Computed values

Task: estimate the HSE06 + spin-orbit coupling result for holes in RbZn(HSeO3)2Br [P2/c].
Answer: highest power factor over relaxation time (900 K) 13 ×10¹⁰ W/(m K² s)

Q: What does r²SCAN + spin-orbit coupling give for electrons in W3MoSe6S2 [P3m1] (remark: The undoped crystal's own electrons and holes change the coefficient by 10 μV/K or more up to 10¹⁸ per cm³ at 600 K and up to 10¹⁹ at 900 K, and the second set's often at heavier doping and lower temperature too. Those values hang on the gap, and on giving electrons and holes the same relaxation time. r2SCAN usually makes a gap too narrow. HSE06 gives these bands a gap of 0.78 eV)?
A: The highest power factor over relaxation time (with a coefficient of at least 100 microvolt per K, 600 K) is 8.1 ×10¹⁰ W/(m K² s) and the highest power factor over relaxation time (with a coefficient of at least 100 microvolt per K, 900 K) is 13 ×10¹⁰ W/(m K² s).

Task: estimate the HSE06 + spin-orbit coupling result for n-type carriers in Al$_5$W [P6$_3$22].
Answer: highest power factor over relaxation time (300 K) 0.13 ×10¹⁰ W/(m K² s) and highest power factor over relaxation time (600 K) 0.29 ×10¹⁰ W/(m K² s)

Q: What does HSE06 + spin-orbit coupling give for p-type carriers in 2H-tungsten(IV) sulfide [P6$_3$/mmc]?
A: The highest power factor over relaxation time (300 K) is 5.5 ×10¹⁰ W/(m K² s) and the highest power factor over relaxation time (600 K) is 16 ×10¹⁰ W/(m K² s).

Task: estimate the HSE06 + spin-orbit coupling result for electrons in perovskite SrTaO2N [I4/mcm].
Answer: highest power factor over relaxation time (300 K) 20 ×10¹⁰ W/(m K² s), highest power factor over relaxation time (600 K) 55 ×10¹⁰ W/(m K² s) and highest power factor over relaxation time (900 K) 92 ×10¹⁰ W/(m K² s)

Q: What does HSE06 give for n-type carriers in enstatite (magnesium metasilicate)?
A: The highest power factor over relaxation time (600 K) is 7.8 ×10¹⁰ W/(m K² s) and the highest power factor over relaxation time (900 K) is 14 ×10¹⁰ W/(m K² s).

Q: What does HSE06 + spin-orbit coupling give for holes in Ba2SrBN3 [P4/mmm]?
A: The highest power factor over relaxation time (300 K) is 32 ×10¹⁰ W/(m K² s), the highest power factor over relaxation time (600 K) is 82 ×10¹⁰ W/(m K² s) and the highest power factor over relaxation time (900 K) is 110 ×10¹⁰ W/(m K² s).

Q: What does HSE06 + spin-orbit coupling give for n-type carriers in Ti$_2$Pb$_3$O$_7$ [I4/mmm]?
A: The highest power factor over relaxation time (300 K) is 11 ×10¹⁰ W/(m K² s), the highest power factor over relaxation time (600 K) is 29 ×10¹⁰ W/(m K² s) and the highest power factor over relaxation time (900 K) is 58 ×10¹⁰ W/(m K² s).

Q: What does HSE06 + spin-orbit coupling give for p-type carriers in Al$_4$CdAs$_4$Se [R3m]?
A: The highest power factor over relaxation time (300 K) is 6.6 ×10¹⁰ W/(m K² s), the highest power factor over relaxation time (600 K) is 23 ×10¹⁰ W/(m K² s) and the highest power factor over relaxation time (900 K) is 44 ×10¹⁰ W/(m K² s).

Q: What does r²SCAN + spin-orbit coupling give for holes in Ba2Zn2Sb2O [P63/mmc] (remark: The undoped crystal's own electrons and holes change the coefficient by 10 μV/K or more up to 10¹⁹ per cm³ at 900 K, and the second set's often at heavier doping and lower temperature too. Those values hang on the gap, and on giving electrons and holes the same relaxation time. r2SCAN usually makes a gap too narrow. HSE06 gives these bands a gap of 0.85 eV)?
A: The highest power factor over relaxation time (300 K) is 3.0 ×10¹⁰ W/(m K² s), the highest power factor over relaxation time (600 K) is 9.1 ×10¹⁰ W/(m K² s) and the highest power factor over relaxation time (900 K) is 16 ×10¹⁰ W/(m K² s).

Task: estimate the r²SCAN + spin-orbit coupling result for p-type carriers in Tl$_4$O$_3$ [P2$_1$/m] (remark: The undoped crystal's own electrons and holes change the coefficient by 10 μV/K or more up to 10¹⁸ per cm³ at 900 K, and the second set's often at heavier doping and lower temperature too. Those values hang on the gap, and on giving electrons and holes the same relaxation time. r2SCAN usually makes a gap too narrow. HSE06 gives these bands a gap of 1.19 eV).
Answer: highest power factor over relaxation time (900 K) 35 ×10¹⁰ W/(m K² s)

Q: What does r²SCAN + spin-orbit coupling give for holes in K2Na(NH2)3 [P42/m] (remark: The holes are so heavy that they may hop rather than move in bands, which the calculation assumes)?
A: The highest power factor over relaxation time (300 K) is 3.4 ×10¹⁰ W/(m K² s).

Q: What does r²SCAN + spin-orbit coupling give for p-type carriers in potassium orthogermanate (K$_4$GeO$_4$) [P-1] (remark: The holes are so heavy that they may hop rather than move in bands, which the calculation assumes)?
A: The highest power factor over relaxation time (300 K) is 5.4 ×10¹⁰ W/(m K² s), the highest power factor over relaxation time (600 K) is 5.4 ×10¹⁰ W/(m K² s) and the highest power factor over relaxation time (900 K) is 4.6 ×10¹⁰ W/(m K² s).

Q: What does HSE06 + spin-orbit coupling give for n-type carriers in magnesium monosulfide (MgS) [R3m]?
A: The highest power factor over relaxation time (300 K) is 2.6 ×10¹⁰ W/(m K² s), the highest power factor over relaxation time (600 K) is 11 ×10¹⁰ W/(m K² s) and the highest power factor over relaxation time (900 K) is 22 ×10¹⁰ W/(m K² s).

Q: What does r²SCAN + spin-orbit coupling give for n-type carriers in SnNS [P2$_1$/c]?
A: The highest power factor over relaxation time (600 K) is 59 ×10¹⁰ W/(m K² s) and the highest power factor over relaxation time (900 K) is 100 ×10¹⁰ W/(m K² s).

Q: What does HSE06 + spin-orbit coupling give for n-type carriers in Ca$_3$BO$_3$P [P6$_3$/mmc]?
A: The highest power factor over relaxation time (300 K) is 14 ×10¹⁰ W/(m K² s), the highest power factor over relaxation time (600 K) is 41 ×10¹⁰ W/(m K² s) and the highest power factor over relaxation time (900 K) is 63 ×10¹⁰ W/(m K² s).